orthorhombic strontium yttrate (001) (No. 63), SrO-terminated, with O beneath, from the bulk band edges
functional: DFT (r2SCAN)
E_vac − E_VBM: 4.7 eV

PbIn2S4 (Pnma), (101) surface, ending in S over InS, S and PbS, from the bulk band edges
functional: DFT (r2SCAN)
E_vac − E_VBM: 6.6 eV

monoclinic lanthanum yttrium sulfide (10-1) (No. 11), terminated by S (out of LaS), with S, Y, La (out of LaS) and S beneath, from the bulk band edges
functional: DFT (r2SCAN)
E_vac − E_VBM: 6.1 eV

CdGaSbS (R3m), (01-18) surface, ending in half a plane of CdS over GaSb, from the bulk band edges
functional: r2SCAN+rVV10
E_vac − E_VBM: 4.9 eV

monoclinic MoVGa2O6 (110) (No. 15), O-terminated, with V beneath, from the bulk band edges
functional: hybrid DFT (HSE06)
E_vac − E_VBM: 5.7 eV

cubic magnesium scandium sulfide (100) (No. 227), terminated by half a plane of Mg, with 2 S beneath, from the bulk band edges
functional: hybrid DFT (HSE06)
E_vac − E_VBM: 6.3 eV

rhombohedral OsLa6NaI12 (11-20) (No. 148), I-terminated, with I beneath, from the bulk band edges
functional: r2SCAN+rVV10
E_vac − E_VBM: 4.6 eV

orthorhombic Cu2Sr3O5 (110) (No. 71), Sr3Cu2O3-terminated, with 2 O beneath, from the bulk band edges
functional: DFT (r2SCAN)
E_vac − E_VBM: 3.4 eV

rock-salt CsH (Fm-3m), (110) surface, ending in half a plane of CsH over CsH, from the bulk band edges
functional: r2SCAN+rVV10
E_vac − E_VBM: 3.4 eV

tetragonal ZrMgN2 (100) (No. 141), ZrMgN2-terminated, with ZrMgN2 beneath, from the bulk band edges
functional: hybrid DFT (HSE06)
E_vac − E_VBM: 4.6 eV

cubic SnRhTa (331) (No. 216), Sn-terminated, with Rh beneath, from the bulk band edges
functional: DFT (r2SCAN)
E_vac − E_VBM: 4.9 eV

LiBa2Fe2N3 (C2/c), (110) surface, ending in N over Fe, from the bulk band edges
functional: DFT (r2SCAN)
E_vac − E_VBM: 2.1 eV

half-Heusler RhScTe (111), Sc-terminated, with Rh beneath, from the bulk band edges
functional: hybrid DFT (HSE06)
E_vac − E_VBM: 3.5 eV

AgCrSnS4 (Imma), (110) surface, ending in half a plane of Ag over S, from the bulk band edges
functional: DFT (r2SCAN)
E_vac − E_VBM: 5.8 eV

Na2MgSn (P63/mmc), (10-10) surface, ending in half a plane of Mg over Na2Sn, from the bulk band edges
functional: DFT (r2SCAN)
E_vac − E_VBM: 2.8 eV

tetragonal LaYAs2O8 (101) (No. 82), Y-terminated, with O beneath, from the bulk band edges
functional: DFT (r2SCAN)
E_vac − E_VBM: 6.6 eV

orthorhombic Gd4GeO8 (010) (No. 62), terminated by half a plane of O, with half a plane of Gd, half a plane of Gd, half a plane of O and O beneath, from the bulk band edges
functional: DFT (r2SCAN)
E_vac − E_VBM: 4.8 eV

Sr3CuIrO6 (C2/c), (110) surface, ending in Cu over O, from the bulk band edges
functional: hybrid DFT (HSE06)
E_vac − E_VBM: 4.5 eV

trigonal NiMgBaF6 (10-10) (No. 163), terminated by Ni (out of MgNi), with half a plane of F, half a plane of F, Mg (out of MgNi) and Ba2F4 beneath, from the bulk band edges
functional: hybrid DFT (HSE06)
E_vac − E_VBM: 7.7 eV

AgGaTeS (I212121), (011) surface, ending in Ag over Te, from the bulk band edges
functional: r2SCAN+rVV10
E_vac − E_VBM: 5.3 eV

tetragonal VHfO4 (110) (No. 109), O-terminated, with O and HfV beneath, from the bulk band edges
functional: hybrid DFT (HSE06)
E_vac − E_VBM: 7.4 eV

double perovskite Ti2FeCaO6 (100), Ca2Fe2O4-terminated, with 3 O beneath, from the bulk band edges
functional: r2SCAN+U
E_vac − E_VBM: 3.5 eV

rhombohedral PtMgBa3O6 (10-11) (No. 167), O-terminated, with BaMg beneath, from the bulk band edges
functional: hybrid DFT (HSE06)
E_vac − E_VBM: 4.5 eV

CaBi2F12 (P-1), (001) surface, ending in F over F and BiF, from the bulk band edges
functional: hybrid DFT (HSE06)
E_vac − E_VBM: 12.3 eV